Simulation summary

Crystal	Symmetry	Case	Functional	Remark	Vertical luminescence energy for conduction-band electron capture, initial defect charge +1 [eV]	Vertical photoionisation energy for electron release from charge state 0 [eV]	Vertical photoluminescence energy for hole capture at charge 0 [eV]	Franck-Condon photoionization energy for hole release from charge +1 [eV]
4H-SiC	P63mc	Ru on Si's site, on the hexagonal site of Si, net spin 1 μB at charge +1 and 0 μB at charge 0	HSE06	such energies were too low in their lab check	2.19	2.67	0.47	0.95